DFT results

BaGa2I6 [R3, No. 146]; r²SCAN+rVV10; elastic shear modulus: 4 GPa; Young's modulus E: 11 GPa
RbKTe2 [P-62m]; the study of doping limits (r²SCAN+rVV10, against HSE06's band edges); E_pin(p-type) − E_VBM: -0.08 eV
Cu8Ga7O16Y [C2/m, No. 12], no spin; r²SCANh; ρ: 6.15 g/cm3
Ti4SnO10 [P-421m]; r2SCAN; formation energy per atom: -3.0 eV/atom
strontium azide [Fddd, No. 70]; HSE06; calculated smallest direct gap: 5.00 eV; bandgap calculated with spin–orbit coupling (SOC): 4.96 eV
calcium orthogermanate [Fd-3m, No. 227]; r²SCAN+rVV10; electron density-of-states effective mass: 0.43 m0; hole density-of-states effective mass: 14.60 m0; smallest vertical gap to the next band up among states near the conduction band edge: 2.94 eV; smallest principal value of the conduction-band effective mass tensor: 0.44 m0; electron effective mass in the heaviest direction: 0.44 m0; energy separation between the CBM and the opposite-spin conduction band edge: 0.00 eV
HfN4Ti4 [I4/m, No. 87]; r²SCAN+rVV10; bulk modulus: 251 GPa
defect chalcopyrite cadmium gallium selenide, neutral Ga-site vacancy; r²SCAN+rVV10; net moment change per monovacancy (ΔM_vac): 1 μB
Bi8Al16Se31S [P1]; HSEsol; formation energy per atom: -0.8 eV/atom
CuIn5O8 [F-43m, No. 216]; r²SCAN+rVV10 (remark: the magnetic order is undecided); net spin moment: 0.0 μB per atom
Ni2GaS3 [Pnma], (011) surface; r2SCAN; surface energy σ: 0.6 J/m2
α-bismuth ferrite; r2SCAN; net magnetization μ_0M due to spin canting: 7.8 mT
HgMg2Te4Zn [I-42m, No. 121]; r2SCAN; ρ: 5.23 g/cm3; decomposition energy (negative if stable): 14 meV per atom; cohesive energy: 2.51 eV/atom
Nb2O13Se4 [Pc, No. 7]; r²SCAN+rVV10; ρ: 4.40 g/cm3; decomposition energy (negative if stable): -14 meV per atom; cohesive energy: 4.80 eV/atom
inverse spinel CuGa2O4 [Imma]; r²SCAN+U; maximum local magnetic moment: 0.72 μB; magnetisation μ_0M: 0.00 T; E(lowest non-FM order) − E(FM): -3 meV per magnetic atom
LaNiZn [Pnma, No. 62]; r2SCAN; bulk modulus: 72 GPa
Sr2OS [P4/nmm]; r²SCAN+rVV10; net spin moment: 0.0 μB per atom
KScTe2 [R-3m]; r²SCAN+rVV10; elastic shear modulus: 22 GPa; Young's modulus E: 55 GPa
BaMgO2 [R-3m]; r2SCAN; net spin moment: 0.0 μB per atom
Sc3TeSe [P21/m], (20-1) surface; r2SCAN; electron work function: 3.0 eV
MoO4Sn [Cmmm, No. 65]; r2SCAN (remark: the magnetic order is undecided); maximum local magnetic moment: 1.16 μB; magnetisation μ_0M: 0.33 T; abs(P(E_F)): 100 %; E(lowest non-FM order) − E(FM): 4 meV per magnetic atom
NaCaSiO3(OH) [P21], (10-1) surface; G0W0 from r²SCAN, with the vacuum from r²SCAN; G0W0 electron affinity: -0.13 eV; G0W0 ionization potential of the most stable surface: 7.68 eV
CuGa2In2PSb2Te2 [I-4m2, No. 119]; r²SCAN+rVV10; bulk modulus: 56 GPa
IrSiY [P213, No. 198]; r2SCAN; calculated bandgap energy: 0.0 eV; vs lab value: IrSiY (Pnma): band gap 0 eV (a metal, no gap)